Compound	Space group	Case	Method	Remark	Result	experiment
Ta2IrGe2	P4/mbm	-	vdW-DF2	-	electronic DOS in a window of about ±0.2 eV centered on the Fermi energy 0.774 states/eV per atom	-
Pd2NiSi2	P3m1	-	PBEsol	-	electronic DOS in a window of about ±0.2 eV centered on the Fermi energy 0.679 states/eV per atom	-
CaIr2In2	#11	-	PBEsol	-	electronic DOS in a window of about ±0.2 eV centered on the Fermi energy 0.475 states/eV per atom; E − E(Fmmm) 44.89 meV/atom	-
Co2Ni2AgAl5	#10	lattice fixed to that of Co2Ni2CuAl5	LDA	-	electronic DOS in a window of about ±0.2 eV centered on the Fermi energy 0.521 states/eV per atom; largest local magnetic moment (spin contribution) 0.001 Bohr magnetons	-
W2MoCo3	Pmm2	+2.4% biaxial strain in the (010) plane	HSE06	doubtful: the k-mesh, or the interpolation on it, may be too coarse	electronic DOS in a window of about ±0.2 eV centered on the Fermi energy 0.734 states/eV per atom	-
HfAuZn4	#216	-	r²SCAN	-	electronic DOS in a window of about ±0.2 eV centered on the Fermi energy 0.766 states/eV per atom	-
CrMn2AuN	#123	-	MVS	-	electronic DOS in a window of about ±0.2 eV centered on the Fermi energy 0.357 states/eV per atom; DOS spin polarization near E_F 19.31 %; largest local magnetic moment (spin contribution) 3.533 Bohr magnetons	-
SrIr2P2	#139	+1.5% strain applied along the [110] axis	rSCAN	-	electronic DOS in a window of about ±0.2 eV centered on the Fermi energy 0.380 states/eV per atom	-
SnSbAs2	R3m	-	BEEF-vdW	-	electronic DOS in a window of about ±0.2 eV centered on the Fermi energy 0.565 states/eV per atom; average band velocity magnitude at E_F 5.346 10⁵ m/s	-
Au3CuIn2	P3m1	on the lattice of Au3AgIn2	PBEsol	-	electronic DOS in a window of about ±0.2 eV centered on the Fermi energy 0.345 states/eV per atom	-
B2 MnPd	-	(001) in-plane biaxial strain of -2.4%	WC	not the ground state	electronic DOS in a window of about ±0.2 eV centered on the Fermi energy 0.532 states/eV per atom; average band velocity magnitude at E_F 4.864 10⁵ m/s; DOS spin polarization near E_F -52.88 %; largest local magnetic moment (spin contribution) 3.790 Bohr magnetons; MCA energy (positive for easy-axis anisotropy) -0.064 meV/atom; K_MCA (> 0 for an easy axis) -0.698 MJ/m³	unstrained MnPd (P4/mmm): ordered moment = 4.4 μB (for Mn, neutron diffraction)
Zr5TiGa2C2	#38	-	PBEsol	-	electronic DOS in a window of about ±0.2 eV centered on the Fermi energy 0.767 states/eV per atom; shear modulus (VRH average) 84.58 GPa; E_VRH 211.5 GPa; ν (Hill average) 0.250; longitudinal wave velocity of the polycrystalline aggregate 6.199 km s⁻¹; transverse elastic wave velocity in the polycrystal 3.578 km s⁻¹	-
NbSiC2	#186	-	PBEsol	-	electronic DOS in a window of about ±0.2 eV centered on the Fermi energy 0.414 states/eV per atom	-
PuRu	Pm-3m	+2.4% uniaxial strain along [110]	HSE06	doubtful	electronic DOS in a window of about ±0.2 eV centered on the Fermi energy 0.597 states/eV per atom; DOS spin polarization near E_F 50.01 %; largest local magnetic moment (spin contribution) 5.096 Bohr magnetons	-
HfPtTe4	#10	-	vdW-DF2	-	electronic DOS in a window of about ±0.2 eV centered on the Fermi energy 0.326 states/eV per atom	-
titanium digermanide	#139	lattice fixed to that of MoGe2	LDA	-	electronic DOS in a window of about ±0.2 eV centered on the Fermi energy 0.853 states/eV per atom; average band velocity magnitude at E_F 4.394 10⁵ m/s	-